The ligand transfer F* + Si(CH3)4 → CH3* + SiF(CH3)3, which hands CH3 to a top Ga atom (originally bonded to 3 F and 2 O) on F-terminated β-Ga2O3(010) (11.6 F/nm²) (1.37 nm² surface cell) was studied in ωB97M-V//r2SCAN+rVV10 (remark: not checked against measurements; the product has a lower form; the surface is metastable, as it has a lower form), where its reaction energy (from the separated reactants to the separated products) equals 0.05 eV and its desorption energy of the gaseous product equals 1.57 eV.

Within HSE06-D3(BJ)//r2SCAN+rVV10, the etch step CCl4(g) → CCl3 (near the surface, with no covalent bond to it) + Cl (on 1 Al), where the CCl3 is held as a cation (CCl4 breaking its C-Cl bond) on bare α-Al2O3(0001) (1.37 nm² cell) (remark: not checked against measurements; the product is barely a minimum) is found to have a reaction energy (from the separated reactants to the product) of -0.40 eV.

Within rev-vdW-DF2 on r2SCAN+rVV10 geometries, the reaction Hf-O + HCl → Hf-Cl + H-O of one molecule with one Hf-O bond in vitreous HfSiO4 (one typical site with d(Hf–O) = 2.16 Å, CN(attacked Hf) = 7 O, CN(leaving O) = 1 Si + 2 Hf, angles at O = 91° and 137° to this bond) (remark: the same calculation in r2SCAN+rVV10 missed its lab check on reaction energies; a learned potential made the glass; the search is unsure in glasses with a metal; the attacked bond doesn't fully break) is found to have a reaction energy (from the free gas and the empty glass, negative if favourable) of 0.54 eV.

Within optB88-vdW//rev-vdW-DF2, the surface reaction SiClN(C(CH3)(NCH(CH3)2))(CH(CH3)2)(ads) → SiN(C(CH3)(NCH(CH3)2))(CH(CH3)2)(ads) + Cl(ads) on NiSi2(111) (Si termination) (remark: not checked against measurements) is found to have a reaction energy (each species adsorbed separately) of -0.19 eV.

The reaction Si-C + HF → Si-F + H-C of one molecule with one Si-C bond in hydrogen-free silicon oxycarbide glass with 9 atomic percent carbon (simulated as Si42C10O64) (average of 3 typical bonds) was studied in r2SCAN on r2SCAN+rVV10 geometries (remark: the same calculation in r2SCAN+rVV10 missed its lab check on reaction energies; the glass is a bond-switching model), where its reaction energy (from the free gas and the empty glass, negative if favourable) equals -0.04 eV.

CH3Br(ads) → CH3(ads) + Br(ads) on Si-terminated C54-phase TiSi2(111) was studied in rev-vdW-DF2 (remark: not checked against measurements), where its reaction energy (each species adsorbed separately) equals -1.26 eV.

The reaction [C4H10O3P]H* + Hf(NEtMe)4 → [C4H10O3P]Hf(NEtMe)3* + HNEtMe (Hf(NEtMe)4 = tetrakis(ethylmethylamido)hafnium) at a full inhibitor layer of butylphosphonic acid (bound by BuPO3H2 → PC4H10O3* + ½ H2; 5.4 per nm²), less one molecule per cell, on bare W(110) (1.48 nm² cell) was studied in r2SCAN+rVV10 (remark: not checked against measurements; a chelated product may be lower; a product has no bond to the surface, and might desorb; the reference layer relaxed to a lower form), where its reaction energy (from the separated reactants to the adsorbed products) equals 0.23 eV.

Within rev-vdW-DF2, the decomposition of chemisorbed or physisorbed Co(CH2CHCH2)(CO)3 to surface-bound Co(CH2CHCH)(CO)3 and H on Co/Si-terminated CoSi(100) (remark: this method puts whole depositions too far uphill) is found to have a reaction energy (each species adsorbed separately) of -0.29 eV.

Cp(ads) → cyclo[CCHCHCHCH](ads) + H(ads) on the Mo(110) surface was studied in optB88-vdW//rev-vdW-DF2 (remark: not checked against measurements), where its reaction energy (each species adsorbed separately) equals -0.29 eV.

Within rev-vdW-DF2, SiHBr3(a) → SiBr3(a) + H(a) on the Si-terminated (10-12) face of TaSi2 (remark: not checked against measurements) is found to have a reaction energy (each species adsorbed separately) of -1.01 eV.

Within r2SCAN+rVV10, the reaction H* + H* → H2(g) (recombinative desorption) at two bonded surface atoms (Si-H and Si-H) on hydrogen-covered silicon (110) surface (1.25 nm² surface cell) (remark: not checked against measurements) is found to have a reaction energy (to the separated products) of 2.28 eV, a reaction energy (to the adsorbed products, before desorption) of 2.23 eV and a desorption energy of the gaseous product of 0.05 eV.

the reaction Ir(chd)* → Ir(cyclo[CH2CHCHCHCHCH])* + H* on Ir(111) (chd: 1,3-cyclohexadiene) was studied in r2SCAN+rVV10//rev-vdW-DF2 (remark: this method puts whole depositions too far uphill), where its reaction energy (each species adsorbed separately) equals -0.14 eV.

CH2N(a) → CH2(a) + N(a) on the Ru(10-15) facet was studied in rev-vdW-DF2 (remark: not checked against measurements), where its reaction energy (each species adsorbed separately) equals -0.33 eV.

The reaction O-H* + O-SiH3* → (O)2SiH2* + H2 (later ligand exchange; following O-H* + SiH3(NiPr2) → O-SiH3* + HNiPr2; the grafted Si is bonded to one O of the surface) on non-crystalline InGaZnO4 with 6.9 surface OH per nm² (1.16 nm² surface cell) was studied in RPBE//r2SCAN+rVV10 (remark: not checked against measurements; may be largely strain; one patch of a glass that a learned potential made), where its reaction energy (to the separated products) equals -0.62 eV, its reaction energy (to the adsorbed products, before desorption) equals -0.56 eV and its desorption energy of the gaseous product equals -0.05 eV.

The reaction Si-N + HF → Si-F + H-N of one molecule with one Si-N bond in silicon-rich hydrogenated amorphous silicon nitride (SiN:H) with 13% H (modelled as Si52N56H16) (at one 1.85 Å bond picked for a low transition state, with the attacked Si bonded to 4 N, and the leaving N to 3 Si at angles of 110° and 131° to the bond) was studied in r2SCAN+rVV10 (remark: this method missed its lab check on reaction energies; the glass is a bond-switching model; the molecule splits at another bond first), where its reaction energy (from the free gas and the empty glass, negative if favourable) equals -1.69 eV.

the decomposition SiHCl* → SiCl* + H* over MnP-structured RhSi (011), Si termination, axes b < a < c was studied in optB88-vdW//rev-vdW-DF2 (remark: not checked against measurements), where its reaction energy (each species adsorbed separately) equals 0.06 eV.

The reaction O-H* + BuCCH → O-(BuCCH·H)* (BuCCH = 1-hexyne) on non-crystalline HfO2 with 6.7 surface OH groups per square nanometer (1.19 nm² supercell) was studied in rev-vdW-DF2//r2SCAN+rVV10 (remark: not checked against measurements; one patch of a glass that a learned potential made), where its reaction energy (from the separated reactants to the adsorbed products, with the surface annealed) equals -1.94 eV.

the reaction Al(Me-amd)(CH3)2* → Al(Me-amd)(CH3)* + CH3* on Co(0001) (Me-amd: N,N'-dimethylacetamidinate) was studied in optB88-vdW//rev-vdW-DF2 (remark: this method puts whole depositions too far uphill), where its reaction energy (each species adsorbed separately) equals -0.28 eV.

NH2(ads) → NH(ads) + H(ads) on Ni-terminated δ-Ni2Si(100) (axes b < a < c) was studied in rev-vdW-DF2 (remark: not checked against measurements), where its reaction energy (each species adsorbed separately) equals 0.62 eV.

Co(CO)3(NO)(ads) → Co(CO)3(ads) + NO(ads) on CoSi2(111) (Si termination, Si precoverage 16.1 nm⁻²) (surface cell area 1.12 nm²) was studied in RPBE//rev-vdW-DF2 (remark: this method puts whole depositions too far uphill), where its reaction energy (each species adsorbed separately) equals 0.53 eV.

the reaction HI* → H* + I* on Sc/Si-terminated ScSi(010) (axes c < a < b) was studied in r2SCAN+rVV10//rev-vdW-DF2 (remark: not checked against measurements; the program warned about an electronic state), where its reaction energy (each species adsorbed separately) equals -2.64 eV.

the decomposition of chemisorbed or physisorbed CH2N to surface-bound HCN and H on Al/Co-terminated CoAl(110) was studied in optB88-vdW//rev-vdW-DF2 (remark: not checked against measurements), where its reaction energy (each species adsorbed separately) equals -0.25 eV.

Within rev-vdW-DF2, the reaction Ru(CH3NC(CH3)NCH2)(Me-amd)(CO)2* → Ru(Me-amd)(CO)2* + CH3NC(CH3)NCH2* on Al-terminated RuAl(100) (Me-amd: N,N'-dimethylacetamidinate) (remark: this method puts whole depositions too far uphill) is found to have a reaction energy (each species adsorbed separately) of -1.32 eV.

Within HSE06-D3(BJ)//r2SCAN+rVV10, the reaction N-H* + Hf(MeCp)2Me(OMe) → N-Hf(MeCp)2(OMe)* + CH4 (Hf(MeCp)2Me(OMe) = methoxo(methyl)bis(methylcyclopentadienyl)hafnium) on amorphous Si3N4 with 4.3 NH2 and 4.3 NH per 100 Å² of surface (1.16 nm² supercell) (remark: not checked against measurements; its edge-sharing tetrahedra may be unusually reactive; one patch of a glass that a learned potential made; the slab has a lower form) is found to have a reaction energy (from the separated reactants to the adsorbed products) of -2.32 eV, a reaction energy (from the separated reactants to the separated products) of -2.14 eV and a desorption energy of the gaseous product of 0.18 eV.